Calculated properties

formula; case; functional; remark; result
clean Ir(111) surface after uptake of 11.8 S atoms/nm²; in-plane supercell area: 0.76 nm2; r2SCAN+rVV10; "a rebuilt layer, which a real surface needn't reach; this method missed its lab check on level shifts"; "work function 4.97 eV; change in surface work function compared with the surface before modification -0.68 eV"
pristine Cu₂O(111); ordered monolayer of the phosphonic acid C6H6F9O3P (R-PO(OH)2 → RPO3H* + H*, R = 1H,1H,2H,2H-perfluorohexyl, H* on a surface anion), coverage 2.15 molecules nm⁻², 2 per surface cell; rev-vdW-DF2; "a non-stoichiometric surface may be more stable; a proton has passed between the heads, so the equation gives their average form; includes a rearrangement of the surface"; "tail gauche bond count 0 per cell; ⟨N_bonds⟩ (molecule–surface) 2 per molecule; mean bonding distance between oxygen in the molecule and copper in the surface 1.95 Å"